Calculations on BiLiSb$_2$ [P4/mmm] with GGA-PBEsol yield a ΔH$_f$ of -0.18 eV/atom.